DFT results

| Crystal | Symmetry | Method | Density [g/cm³] | Energy above competing phases [meV/atom] | Cohesive energy [eV/atom] | States at Fermi level [per eV per atom] |
|---|---|---|---|---|---|---|
| InAs2Te | P4/mmm, no. 123 | r2SCAN+rVV10 | 6.66 | 238 | 2.81 | 0.40 |